Calculated properties

| crystal | space group | system | method | remark | result |
|---|---|---|---|---|---|
| intermetallic Eu6Pt2Au | P-31m, #162 | - | LDA (VWN) | - | electronic DOS in a window of about ±0.2 eV centered on the Fermi energy 3.027 states/eV per atom; spin polarization around the Fermi energy 84.98 %; largest on-site spin moment 6.728 μB |
| intermetallic Mg3Sc2Co2 | C2/m, #12 | uniaxially strained by -2.4% along [001], zero transverse strain | OFR2 | - | electronic DOS in a window of about ±0.2 eV centered on the Fermi energy 0.630 states/eV per atom |
| intermetallic Y2ZnIn | P4/mmm, #123 | - | LDA | - | electronic DOS in a window of about ±0.2 eV centered on the Fermi energy 0.766 states/eV per atom; mean magnitude of the group velocity on the Fermi surface 3.143 10⁵ m/s |
| nickel antimonide (Ni3Sb2) | Ibam, #72 | biaxially strained by +2% in the (001) plane | mBEEF | - | electronic DOS in a window of about ±0.2 eV centered on the Fermi energy 0.436 states/eV per atom |
| Rh7Co | Fm-3m | - | r²SCAN | not the ground state | electronic DOS in a window of about ±0.2 eV centered on the Fermi energy 1.125 states/eV per atom; spin polarization around the Fermi energy -7.96 %; largest on-site spin moment 2.294 μB |
| intermetallic MgZrZn | P4/nmm, #129 | - | HSE06 | - | electronic DOS in a window of about ±0.2 eV centered on the Fermi energy 0.484 states/eV per atom; Young's modulus (Voigt–Reuss–Hill average) 98.85 GPa; stiffness matrix element C11 113.5 GPa; stiffness matrix element C12 31.21 GPa; stiffness matrix element C13 52.81 GPa; stiffness matrix element C33 83.56 GPa |
| ordered NaSi0.75Ge0.25 | Pmm2, #25 | biaxially strained by -1% in the (010) plane | LDA | - | electronic DOS in a window of about ±0.2 eV centered on the Fermi energy 0.260 states/eV per atom |
| palladium telluride (Pd6Te) | R-3m, #166 | - | PBEsol | - | electronic DOS in a window of about ±0.2 eV centered on the Fermi energy 0.672 states/eV per atom; stiffness matrix element C11 272.4 GPa; stiffness matrix element C12 155.7 GPa; stiffness matrix element C13 110.4 GPa; stiffness matrix element C33 313.6 GPa; stiffness matrix element C44 24.72 GPa |